{"formula": "cubic ScAl", "sg": "No. 221", "case": "vacancy-mediated migration of Y, on Sc's site, paired with a vacancy of Sc", "xc": "PBEsol on r2SCAN geometries", "remark": "not checked against measurements", "solute–vacancy binding enthalpy at 0 K (positive when the pair is bound) [eV]": 0.11}
{"formula": "trigonal Ni2Al3", "sg": "No. 164", "case": "vacancy-mediated migration of Na, on Ni's site, paired with a vacancy of Ni", "xc": "PBEsol on r2SCAN geometries", "remark": "not checked against measurements; the host rearranges differently round the pair and the lone vacancy; in the lowest pair an atom of Al has filled the Ni vacancy and left its own site empty", "solute–vacancy binding enthalpy at 0 K (positive when the pair is bound) [eV]": 1.09}
{"formula": "hexagonal titanium carbosilicide (Ti3SiC2)", "sg": "No. 194", "case": "vacancy-mediated migration of K, on Si's site, paired with a vacancy of Si", "xc": "optB86b-vdW on r2SCAN geometries", "remark": "not checked against measurements", "solute–vacancy binding enthalpy at 0 K (positive when the pair is bound) [eV]": -0.04}
{"formula": "cubic columbium carbide (NbC)", "sg": "No. 225", "case": "vacancy-mediated migration of Cr, on Nb's site, paired with a vacancy of Nb", "xc": "optB86b-vdW on r2SCAN geometries", "remark": "not checked against measurements", "solute–vacancy binding enthalpy at 0 K (positive when the pair is bound) [eV]": 0.08}
{"formula": "cubic zirconium(IV) carbide (ZrC)", "sg": "No. 225", "case": "vacancy-mediated migration of Pd, on Zr's site, paired with a vacancy of Zr", "xc": "r²SCAN", "remark": "not checked against measurements", "solute–vacancy binding enthalpy at 0 K (positive when the pair is bound) [eV]": 2.45}
{"formula": "orthorhombic zirconium disilicide (ZrSi2)", "sg": "No. 63", "case": "vacancy-mediated migration of Ni, on Zr's site, paired with a vacancy of Zr, axes c < a < b", "xc": "r²SCAN", "remark": "not checked against measurements", "solute–vacancy binding enthalpy at 0 K (positive when the pair is bound) [eV]": 0.59}
{"formula": "W2C", "sg": "P-31m", "case": "Bi migration by the vacancy mechanism, on W's site, paired with a vacancy of W", "xc": "RPBE on r2SCAN geometries", "remark": "not checked against measurements; the host rearranges differently round the pair and the lone vacancy", "solute–vacancy binding enthalpy at 0 K (positive when the pair is bound) [eV]": 2.16}
{"formula": "cubic OsAl", "sg": "No. 221", "case": "vacancy-mediated migration of K, on Al's site, paired with a vacancy of Al", "xc": "r²SCAN", "remark": "not checked against measurements; in the lowest pair an atom of Os has filled the Al vacancy and left its own site empty", "solute–vacancy binding enthalpy at 0 K (positive when the pair is bound) [eV]": 2.20}
{"formula": "hexagonal niobium disilicide (NbSi2)", "sg": "No. 180", "case": "vacancy-mediated migration of Ru, on Nb's site, paired with a vacancy of Nb", "xc": "optB86b-vdW on r2SCAN geometries", "remark": "not checked against measurements", "solute–vacancy binding enthalpy at 0 K (positive when the pair is bound) [eV]": 0.34}
{"formula": "RhAl", "sg": "Pm-3m", "case": "Ni migration by the vacancy mechanism, on Al's site, paired with a vacancy of Al", "xc": "optB86b-vdW on r2SCAN geometries", "remark": "not checked against measurements", "solute–vacancy binding enthalpy at 0 K (positive when the pair is bound) [eV]": -0.17}
{"formula": "HfC", "sg": "Fm-3m", "case": "Rh migration by the vacancy mechanism, on Hf's site, paired with a vacancy of Hf", "xc": "PBEsol on r2SCAN geometries", "remark": "not checked against measurements", "solute–vacancy binding enthalpy at 0 K (positive when the pair is bound) [eV]": 1.42}
{"formula": "tetragonal Ru2Al3", "sg": "No. 139", "case": "vacancy-mediated migration of Co, on Ru's site, paired with a vacancy of Ru", "xc": "RPBE on r2SCAN geometries", "remark": "not checked against measurements", "solute–vacancy binding enthalpy at 0 K (positive when the pair is bound) [eV]": 0.09}